lithium magnesium arsenide (Li₂MgAs₂) (space group C2/m, monoclinic), anion: As / r2SCAN+rVV10 / hydrolysis energy (forming AsH₃) -1.47 eV per H₂O